{"compound": "BiSnAg", "space_group": "Cm, no. 8", "method": "PBEsol", "mean distance from the Ag site to its 6 nearest neighbours [Å]": 2.954}
{"compound": "PbNiAg2O4", "space_group": "P2/m, no. 10", "method": "r2SCAN", "remark": "not the ground state", "mean distance from the Ag site to its 6 nearest neighbours [Å]": 2.813}